clean Ge(001)-2×1, reaction AsH3(g) → AsH2* + H* (dissociative adsorption; AsH2 goes to the Si atom and H to the Ge atom) at the two atoms of one dimer (bare Ge and bare Si), 2.56 nm² cell by r2SCAN+rVV10 (remark: not checked against measurements) -> adsorption energy before reaction (negative if bound) -0.95 eV, reaction energy (from the separated reactants to the product) -2.01 eV
amorphous SiO2 with 4.1 OH per nm², etch step (*O)3SiF + PF5(g) → (*O)2SiF2 + *OPF4 (PF5 breaking the Si-O back bond), at the Si that starts bonded to F at 1.56, O at 1.61, O at 1.62 and O at 1.63 Å, whose 1.61 Å bond breaks, 1.45 nm² cell by r2SCAN+rVV10 (remark: not checked against measurements; one patch of a glass that a learned potential made; one site of one small amorphous model; the surface is metastable, as it has a lower form) -> adsorption energy before reaction (negative if bound) -0.71 eV, reaction energy (from the separated reactants to the product) -0.23 eV, reaction energy (from the separated reactants to the product, at the best site found) -1.83 eV
Si(100)-(2×1):Cl with one Cl on each dimer atom, etch step (*Ge)2(*GeCl)SiCl + Cl2(g) → (*Ge)2SiCl2 + *GeCl2 (Cl2 breaking the Si-Ge dimer bond; Ge in place of three of the site's Si neighbours), 1.18 nm² supercell by rev-vdW-DF2//r2SCAN+rVV10 (remark: not checked against measurements) -> adsorption energy before reaction (negative if bound) -0.16 eV, reaction energy (from the separated reactants to the product) -1.25 eV, reaction energy (from the separated reactants to the product, at the best site found) -1.33 eV